First-principles data

Al1 Bi2 Ti4 [I4/mcm]; PBEsol; surface energy γ of the lowest-energy face in its most stable termination 0.55 J/m^2; work function ϕ of the energetically favoured termination of the easiest-to-form crystal face 4.59 eV
Hf1 Re1 Ta1 [Imma]; r2SCAN; magnetic moment 0.00 Bohr magnetons per atom